crystal & space group & theory & remark & result \\
\hline
Cu$_{4}$SiGeS$_{6}$ & Cm & r²SCAN & - & volume 17.9 A^3/atom \\
TaV$_{2}$N$_{3}$ & P4/mmm & RPA@r2SCAN & doubtful: it includes the strain energy of another functional's geometry & formation enthalpy -0.52 eV/atom \\